DFT results

crystal; space group; theory; result
Ag6PdF8; P-31m, #162; r²SCAN; "mean Bader effective charge Q_B of Ag 0.76 e; mean Bader effective charge Q_B of Pd 1.22 e; mean Bader effective charge Q_B of F -0.72 e"
Ac3Ni2MnO9; P-3m1; HSE; calculated single-spin-channel band gap 4.35 eV